Computed values

Calculations on a neutral missing Cu atom in CaCu2Al [P6_3/mmc] (supercell size: 32 atoms) with GGA-PBEsol yield a DOS within ~0.4 eV of EF of 0.480 states/eV per atom. With GGA-PBEsol, we obtain for NbMoAs4 [P2/m] a DOS within ~0.4 eV of EF of 0.360 states/eV per atom. With HSEsol+SOC, we obtain for Mo2AlC [R3m] a DOS within ~0.4 eV of EF of 0.406 states/eV per atom. Calculations on Ga at the Sn position in NiAs-type SnCu [P6_3/mmc] (substituted fraction x = 1/16) with HSE yield a DOS within ~0.4 eV of EF of 0.248 states/eV per atom. With TM, we obtain for Ga substituting for Ge (site 2 of 3) in Y2Pt3NiGe4 [C222] (1 in 12) a DOS within ~0.4 eV of EF of 0.543 states/eV per atom. Calculations on Sb at the P position in BaIrP [P2_13] (substituted fraction x = 1/16) with HSE yield a DOS within ~0.4 eV of EF of 0.246 states/eV per atom. With GAM, we obtain for Pd at the Pt position (next to 10 Pt and 2 W) in WPt8 [I4/mmm] (substituted fraction x = 1/24) a DOS within ~0.4 eV of EF of 0.855 states/eV per atom. Calculations on neutral antisite Ir on the Al sublattice (next to 6 Al, 4 Cu and 3 Ir) in IrAgCu2Al4 [P3m1] (supercell size: 32 atoms) with GGA-PBEsol yield a DOS within ~0.4 eV of EF of 0.295 states/eV per atom. Calculations on a neutral missing Sc atom in ScIrCoB2 [I-4m2] (supercell size: 25 atoms) with HSE yield a DOS within ~0.4 eV of EF of 0.292 states/eV per atom. Calculations on neutral antisite Mg on the Al sublattice in Mg4La5Al [P4/mmm] (supercell size: 40 atoms) with DFT-LDA yield a DOS within ~0.4 eV of EF of 1.018 states/eV per atom. Calculations on neutral antisite Co on the Ge sublattice (site 3 of 3) in Co8Ge5Si3 [R3] (supercell size: 32 atoms) with r²SCAN yield a DOS within ~0.4 eV of EF of 0.434 states/eV per atom, a spin polarisation of the electronic states near the Fermi level of -25.44 %, a net spin magnetisation per cell of 6.699 μ_B and a maximum spin magnetic moment on a single atom of 1.981 μ_B. With vdW-DF3-opt2, we obtain for a neutral missing Sn atom (next to 2 Ge and 2 Sn) in Sn3Ge7Si2 [C2] (supercell size: 36 atoms) a DOS within ~0.4 eV of EF of 0.171 states/eV per atom. With r2SCAN+SOC, we obtain for Zn at the Ge position in La3Al4Ge2 [C2/m] (substituted fraction x = 1/6) a DOS within ~0.4 eV of EF of 0.420 states/eV per atom. Calculations on neutral antisite In on the Y sublattice in YCoIn5 [P4/mmm] (supercell size: 28 atoms) with HSE yield a DOS within ~0.4 eV of EF of 0.362 states/eV per atom. With TM, we obtain for I at the Se position (site 2 of 5) in Hf5S3Se5Te2 [P3m1] (substituted fraction x = 1/15) a DOS within ~0.4 eV of EF of 0.240 states/eV per atom. With SOGGA, we obtain for Zr3Nb2MoN6 [P-6m2] a DOS within ~0.4 eV of EF of 0.443 states/eV per atom.